Calculated properties

- BaPr2PdO5 (P4/mbm): PBE ΔE_f -2.54 eV atom⁻¹
- tetragonal GeNbO4 (I4_1/a, No. 88): r2SCAN+rVV10 volume per atom 10.0 Å³ per atom